## Rb₂Cd₂H₄ClF in No. 139
SG4 results
density of states N(E) averaged over approximately EF ± 0.2 eV: 0.070 states/eV per atom

## WTa in Fd-3m
r²SCAN+SOC results
density of states N(E) averaged over approximately EF ± 0.2 eV: 0.750 states/eV per atom

## TiNbAlC in No. 186
rev-vdW-DF2 results
density of states N(E) averaged over approximately EF ± 0.2 eV: 0.341 states/eV per atom

## Ag₂SnSb in No. 166
DFT-LDA results
density of states N(E) averaged over approximately EF ± 0.2 eV: 0.377 states/eV per atom
mean carrier speed at the Fermi energy: 10.37 10⁵ m/s

## AgAuTe₂ in No. 12
r²SCAN results
density of states N(E) averaged over approximately EF ± 0.2 eV: 0.228 states/eV per atom
mean carrier speed at the Fermi energy: 5.340 10⁵ m/s

## W₅Al in No. 123
HSE results
density of states N(E) averaged over approximately EF ± 0.2 eV: 0.639 states/eV per atom

## CaPtN in No. 131, ε_biax = +4.5% in the (110) plane
r²SCAN+SOC results
density of states N(E) averaged over approximately EF ± 0.2 eV: 0.285 states/eV per atom
strain energy: 22.08 meV/atom
avg. in-plane stress (+ = tension): 4.406 GPa

## TiTe₂S in No. 11
rVV10 results
density of states N(E) averaged over approximately EF ± 0.2 eV: 0.260 states/eV per atom

## ZnGeN2 in P63/mmc
PBEsol+SOC results
remark: doubtful
density of states N(E) averaged over approximately EF ± 0.2 eV: 0.256 states/eV per atom

## TaAu in P4/mmm
DFT-LDA results
density of states N(E) averaged over approximately EF ± 0.2 eV: 0.718 states/eV per atom
mean carrier speed at the Fermi energy: 5.988 10⁵ m/s
directionally averaged bare plasma frequency: 6.809 eV
in-plane Drude plasma frequency: 7.516 eV
c-axis Drude plasma frequency: 5.109 eV
bulk resistivity × MFP, directional mean: 7.486 10⁻¹⁶ Ω m²

## Ni₂CuAl in No. 47
WC results
density of states N(E) averaged over approximately EF ± 0.2 eV: 0.359 states/eV per atom
mean carrier speed at the Fermi energy: 5.268 10⁵ m/s

## V₂Nb₂CN₃ in No. 99
HSE results
density of states N(E) averaged over approximately EF ± 0.2 eV: 0.534 states/eV per atom

## WMoNiAl in No. 216, same cell size and shape as TaMoNiAl
GGA-PBEsol results
density of states N(E) averaged over approximately EF ± 0.2 eV: 0.847 states/eV per atom
mean carrier speed at the Fermi energy: 3.063 10⁵ m/s
maximum local spin moment: 0.000 μ_B

## Sr2Ag2Al in Immm
MS-B86bl results
density of states N(E) averaged over approximately EF ± 0.2 eV: 0.481 states/eV per atom

## WMnNiAl in No. 216
GGA-PBEsol results
density of states N(E) averaged over approximately EF ± 0.2 eV: 1.155 states/eV per atom
mean carrier speed at the Fermi energy: 2.520 10⁵ m/s

## Zn₂SeTe in No. 123
TASK results
density of states N(E) averaged over approximately EF ± 0.2 eV: 0.243 states/eV per atom
mean carrier speed at the Fermi energy: 4.825 10⁵ m/s

## CaRhMnSi₂ in No. 119
HSE results
density of states N(E) averaged over approximately EF ± 0.2 eV: 0.338 states/eV per atom
spin polarisation of the electronic states near the Fermi level: 12.13 %
maximum local spin moment: 3.907 μ_B

## Hf₂VSi₂Ge in No. 65, same cell size and shape as Ti₂VSi₂Ge
N12 results
density of states N(E) averaged over approximately EF ± 0.2 eV: 0.523 states/eV per atom

## Mg₄IrRhGe₂ in No. 187
r²SCAN-L results
density of states N(E) averaged over approximately EF ± 0.2 eV: 0.319 states/eV per atom

## SrAg₂Zn₂ in No. 139
LDA (VWN) results
density of states N(E) averaged over approximately EF ± 0.2 eV: 0.461 states/eV per atom

## ScMg₂ in No. 63
optB86b-vdW results
density of states N(E) averaged over approximately EF ± 0.2 eV: 0.795 states/eV per atom

## TaW₃Ru₂ in No. 35
DFT-LDA results
density of states N(E) averaged over approximately EF ± 0.2 eV: 0.982 states/eV per atom

## Mo3WN2 in Pmm2, +2% uniaxial strain along [001]
DFT-LDA results
density of states N(E) averaged over approximately EF ± 0.2 eV: 0.389 states/eV per atom

## W₂V₂CN₃ in No. 65
r²SCAN+rVV10 results
density of states N(E) averaged over approximately EF ± 0.2 eV: 0.693 states/eV per atom